Computed values

rev-vdW-DF2 gives solid Bi(C7H14NS2)3 (C7H14NS2 has SMILES CCCCN(CC)C(=S)[S-]) (molecular crystal, space group P-1, Z = 2 in the primitive cell) (remark: this method missed its lab check on differences between like compounds; probably too high, as the crystal has no thermal expansion or disorder; a very soft mode may overstate the entropy and pressure) a molar entropy of sublimation at T = 298 K and p = 1 bar of 336 J/(mol K). rev-vdW-DF2 gives solid Cu3(C9H24N3Si2)2(hmds) (C9H24N3Si2 has SMILES CN(C)C(=N[Si](C)(C)C)[N-][Si](C)(C)C) (molecular crystal, space group C2/c, Z = 2 in the primitive cell) (remark: this method missed its lab check on differences between like compounds; probably too high, as the crystal has no thermal expansion or disorder) a molar entropy of sublimation at T = 298 K and p = 1 bar of 272 J/(mol K). rev-vdW-DF2 gives solid Mo(C9H14N2)(CO)5 (C9H14N2 has SMILES C=CCN1[C-]=[N+](CC=C)CC1) (hypothetical molecular crystal built by substitution into the W analogue's structure, P21/c, 4 f.u. per primitive cell) (remark: this method missed its lab check on differences between like compounds; probably too high, as the crystal has no thermal expansion or disorder) a molar entropy of sublimation at T = 298 K and p = 1 bar of 266 J/(mol K).